First-principles data

Compound; Symmetry; Case; Theory; Remark; Result
LaSb; P4/mmm; (110) facet, 17.5 Å film; HSE06; doubtful; workfunction 3.47 eV
Pt2NiAl4; R-3m; (10-10) facet, 3.6 Å film; LDA; -; density of states N(E) averaged over approximately E_F ± 0.2 eV 0.541 states/eV per atom
Rh7Ni2; P-31m; Ni-site Pt (PtNi), 1 in 6; HSE06; doubtful; M_tot per cell 13.33 μB
Hf2TiIrO8; Cmm2; -; r2SCAN; -; net magnetization 0.08 μB per atom
Nb2W2Ge3Si5; Pmm2; Ge-site As (AsGe) (site 2 of 3), 1 in 6; vdW-DF-cx; -; density of states N(E) averaged over approximately E_F ± 0.4 eV 0.277 states/eV per atom
RbMo3Se3; P63/m; (0001) facet, 11.2 Å film; r2SCAN; -; surface energy γ 0.87 J m⁻²
Sc5SiSe4; I4/m; (100) facet, 12.8 Å film; HSE06; doubtful: it includes the strain energy of another functional's geometry; surface energy γ 0.93 J m⁻²
Li2In2STe3; C2; Te-site Sb (SbTe) (site 1 of 2), 1 in 12; HISS; doubtful; theoretical max. energy gap near E_F 1.316 eV